Simulation summary

[DFT-LDA] NaBaHfNbO6 in F-43m: theoretical lowest direct band-gap energy E_dir = 2.372 eV
[DFT (PBEsol)] MgTiNi4 in F-43m, keeping the MgZrNi4 lattice: DOS near E_F (about ±0.2 eV) = 0.779 states/eV per atom, arithmetic mean of the Voigt and Reuss shear moduli = 68.67 GPa, aggregate Young's modulus Y (VRH) = 175.9 GPa, second-order elastic constant C11 = 202.2 GPa, second-order elastic constant C12 = 99.84 GPa, second-order elastic constant C44 = 83.60 GPa
[DFT (r2SCAN)] Cs2SeI6 in Fm-3m: crystallographic density D_x = 4.621 g/cc, ⟨d_NN⟩ = 3.121 angstrom, lattice parameter along the a axis = 11.67 angstrom, Se-site bond length averaged over the 6 nearest neighbours = 2.834 angstrom
[r²SCAN+rVV10] GaIn3N2Sb2 in Pm: ΔE_f = -0.05 eV per atom